Calculated properties

r2SCAN predicts that CaLaAuCu (P3m1) (on the lattice of CaLaIrCu) has a phonon-limited basal-plane resistivity at 300 K of 63.81 μΩ cm, a ρ$_c$ (phonon-limited, 300 K) of 72.51 μΩ cm, an electron-phonon coupling parameter of 0.688 and a conduction-electron mean free path at 300 K of 2.569 nm.